{"formula": "TiSi₂ (021) [Cmcm]/Gd₂O₃ (110) [Ia3̄] stack", "xc": "r²SCAN+rVV10", "remark": "this method failed a lab check: work of separation", "separation work [J/m2]": 1.44}
{"formula": "LiGa (111) [Fd3̄m]/OsAl₂ (001) [I4/mmm] stack", "xc": "r²SCAN+rVV10", "remark": "this method failed a lab check: work of separation", "separation work [J/m2]": 1.82}
{"formula": "CdSe (100) [F4̄3m]/CoO (100) [Fm3̄m] stack", "xc": "r²SCAN+rVV10", "separation work [J/m2]": 0.82, "shortest film–substrate distance [Å]": 2.31, "interface dipole (ID) [eV]": 0.31}
{"formula": "AlAs (110) [F4̄3m]/LaFeO₃ (100) [Pnma] stack", "xc": "r²SCAN+rVV10", "separation work [J/m2]": 1.88, "shortest film–substrate distance [Å]": 1.81, "interface dipole (ID) [eV]": 1.65}
{"formula": "P-4m2 CdZnTe2(100) [zincblende (110)] on P-3m1 Pr2O2Se(0001)", "xc": "r²SCAN+rVV10", "separation work [J/m2]": 0.35, "shortest film–substrate distance [Å]": 2.26, "interface dipole (ID) [eV]": 0.79}
{"formula": "Immm Nb3B4(001) on P-4m2 AlGaAs2(112) [zincblende (110)]", "xc": "r²SCAN+rVV10", "remark": "this method failed a lab check: work of separation", "separation work [J/m2]": 2.86}
{"formula": "La₂SiO₅ (100) [P2₁/c]/PbTi₃O₇ (101) [P2₁/m] stack", "xc": "r²SCAN+rVV10", "separation work [J/m2]": 0.86, "shortest film–substrate distance [Å]": 1.86, "interface dipole (ID) [eV]": -0.86}
{"formula": "InTe (111) [Fm3̄m]/AuSn₄ (001) [Ccce] stack", "xc": "r²SCAN+rVV10", "separation work [J/m2]": 0.79, "shortest film–substrate distance [Å]": 2.79, "work function difference (InTe minus AuSn₄) [eV]": -0.15}